Simulation summary

rev-vdW-DF2 gives InAlGaSe3 (Cm) a conduction-band effective mass of 0.23 m₀.
PBEsol predicts that YScGa2O6 (P-3) has a conduction-band effective mass of 0.40 m₀.
LDA gives ordered Rb0.5K0.5BiO2 (C2) a conduction-band effective mass of 0.91 m₀.
r²SCAN predicts that Ba2S5O (C2) (remark: doubtful: two programs disagree under PBEsol) has a conduction-band effective mass of 0.97 m₀.
MS0 gives Rb2TiBr4I2 (C2/m) (remark: doubtful) a conduction-band effective mass of 2.30 m₀.
PBEsol gives Cu3VS2Se2 (Cmm2) (remark: doubtful) a conduction-band effective mass of 1.51 m₀.
mBEEF gives Mg5VO6 (C2/m) a conduction-band effective mass of 0.36 m₀.
PBEsol gives Sn5GeN8 (R-3m) a conduction-band effective mass of 0.10 m₀.
rVV10 predicts that a 2D form of Y2CBr2 (R-3m) (3 layers) has a conduction-band effective mass of 0.35 m₀.
PBEsol predicts that BaSr2Lu2O5Te (I4mm) has a conduction-band effective mass of 0.43 m₀.
LDA gives ordered MoS1.5Te0.5 (Pmc21) (remark: doubtful) a conduction-band effective mass of 0.62 m₀.
WC predicts that NaLa2TlSe2S2 (P2/m) has a conduction-band effective mass of 0.71 m₀.
LDA predicts that LiBa2CuP2 (P-6m2) (remark: doubtful: the gap is so narrow that the bands may be inverted) has a conduction-band effective mass of 0.49 m₀.
AM05 predicts that Sr2Mg3CdSb2Bi2 (Cm) has a conduction-band effective mass of 0.07 m₀.
LDA gives InSb5Se4Te5 (Cm) (remark: doubtful: the gap is so narrow that the bands may be inverted) a conduction-band effective mass of 0.15 m₀.
TM gives CaAg2S2 (P-3m1) a conduction-band effective mass of 0.17 m₀.
PBEsol predicts that CsRbSrSe2O8 (R3m) has a conduction-band effective mass of 0.50 m₀.
LDA gives ordered Mg0.5Cd0.5Se0.5Te0.5 (Cc) a conduction-band effective mass of 0.11 m₀.
r²SCAN+D3(BJ)-ATM predicts that InAlTe3 (Cc) has a conduction-band effective mass of 0.27 m₀.
r²SCAN+rVV10 predicts that Ca2MnI6 (R-3) (remark: doubtful) has a conduction-band effective mass of 2.53 m₀.
r²SCAN+rVV10 predicts that SnZnSeTe (P63mc) has a conduction-band effective mass of 0.47 m₀.
r²SCAN+D3(BJ)+SOC gives a sheet of In2Ga4Te5Se (Cm) (1 layer) a conduction-band effective mass of 0.27 m₀.
HSE06 gives Rb2CaCl2I2 (I4/mmm) a conduction-band effective mass of 0.35 m₀.
HISS predicts that Ba3Sr3Bi2SbCl3 (Cm) (remark: doubtful) has a conduction-band effective mass of 0.29 m₀.
vdW-DF gives Li6S2Se (I4/mmm) (remark: doubtful) a conduction-band effective mass of 0.37 m₀.
r²SCAN gives ordered Mg0.5Cd0.25Hg0.25Te0.75Se0.25 (P1) a conduction-band effective mass of 0.15 m₀.
rVV10 predicts that a sheet of NbSe2IBr (P-1) (1 layer) has a conduction-band effective mass of 0.88 m₀.
LDA gives ordered W0.5Mo0.5S2 (Pc) (remark: doubtful) a conduction-band effective mass of 0.62 m₀.
PBEsol gives K2TlAgH4 (Imm2) a conduction-band effective mass of 0.42 m₀.
r²SCAN+D3(BJ) gives a 2D form of Zr3S2Se4 (C2/m) (3 layers) (remark: doubtful) a conduction-band effective mass of 0.46 m₀.
r²SCAN+rVV10 predicts that a 2D form of Cu2SnCl6 (R-3) (2 layers) has a conduction-band effective mass of 0.45 m₀.
HSE06 predicts that ordered Ba2.5Sr0.5S2O (C2/m) has a conduction-band effective mass of 0.50 m₀.